Calculated properties

Crystal & Case & Theory & Remark & Result \\
\hline
Si(110) terminated with 1 ML H (one per top Si atom) and carrying an extra 1.6 H/nm² & 1.25 nm² cell & r2SCAN+rVV10 & a rebuilt layer, which a real surface needn't reach & mean QTAIM (Bader) atomic charge of added H bonded to 1 Si -0.68 e; mean H-Si bond length for added hydrogen bonded to 1 Si 1.493 Å \\
monoclinic hafnium(IV) oxide & Y replacing Hf (YHf), charge 0, spin 1/2, about C1 symmetry, nucleus: Y with 7 O at 2.16 to 2.37 Å, part of the defect, 2.37 Å from the atom with the most spin & hybrid DFT (HSE06) & a lower, rearranged state exists & N↑ − N↓ in the atom's Voronoi cell -0.005 electrons; spin-up minus spin-down s occupation in the atom's PAW sphere -0.001 electrons; local p-channel spin population (PAW-sphere projection) -0.003 electrons; d contribution to the site's PAW-sphere spin magnetisation -0.006 electrons \\
CO2* on CO-precovered Rh(111), 9.9 CO nm⁻² & 1.01 nm² cell & rev-vdW-DF2 & - & net QTAIM charge on the adsorbate 0.00 e; work function change upon adsorption, ΔΦ -0.10 eV; highest harmonic vibrational frequency of the adsorbate 2359 cm⁻¹ \\
polar orthorhombic Hf0.5Zr0.5O2 (space group 29) with cation-site Ca at 3.12% and compensating O vacancies on 1.56% of the O sublattice & (111) film at -2% biaxial strain, one quasi-random Zr16Hf15CaO63 cell, single domain, axis 1 the long one and 3 along the polarization as counted from fluorite & r2SCAN+rVV10 & not checked against measurements & stiffness tensor element c11 421 GPa; stiffness tensor element c22 401 GPa; stiffness tensor element c33 387 GPa; stiffness tensor element c23 135 GPa; stiffness tensor element c13 139 GPa; stiffness tensor element c12 176 GPa \\